Calculated properties

At the HSE06-D3(BJ) on r2SCAN+rVV10 geometries level, an antiparallel PtSe$_{2}$/GaSe heterobilayer with AbbA CbA stacking (PtSe$_{2}$ on top) (site order bottom to top, uppercase = anion, coherently strained layers) (remark: not checked against measurements; sensitive to the layer spacing, which this method didn't relax) shows an energy relative to AbbA BaC stacking of -13.38 meV per unit cell.